Within DFT (r2SCAN), SnInCu [P4$_2$/mmc] (cell parameters taken from AuInSn) is found to have a mean distance to the closest neighbouring atom of 2.876 angstrom and an average distance from the Cu site to its 8 nearest neighbors of 2.876 angstrom.

Within DFT (r2SCAN), CoNiO$_2$ [R$\bar{3}$m] (cell parameters taken from PtCoO$_2$) is found to have a mean distance to the closest neighbouring atom of 1.929 angstrom and an average distance from the Ni site to its 2 nearest neighbors of 1.939 angstrom.

C54 TiSi$_2$ [Fddd] ((100) plane strained biaxially by +1.6%, remaining dimensions unchanged) was studied in DFT (r2SCAN), where its mean distance to the closest neighbouring atom equals 2.558 angstrom, its smallest first-neighbour distance of titanium equals 2.580 angstrom and its maximum distance from Ti to its first-shell neighbors equals 2.829 angstrom.

HfTi$_2$Sb [P4/mmm] (cell parameters taken from Ti$_2$NbSb) was studied in DFT (r2SCAN), where its mean distance to the closest neighbouring atom equals 2.862 angstrom and its average distance from the Hf site to its 10 nearest neighbors equals 2.930 angstrom.